Simulation summary

amorphous-phase InGaZnO4, Ga atom (bonded to 5 O; 2.79 Å from the defect) at an O vacancy holding one H (charge +1; as H on metal; the missing O was bonded to 1 In, 1 Ga and 1 Zn; nearest metals Ga at 2.0 Å, In at 2.3 Å, Zn at 2.5 Å, Ga at 2.8 Å and Ga at 3.2 Å)
functional: r²SCAN
remark: such values missed their lab check; a learned potential made the glass
C_Q (e²qQ/h) of ⁷¹Ga: 17.7 MHz
asymmetry parameter of the nuclear quadrupole interaction: 0.06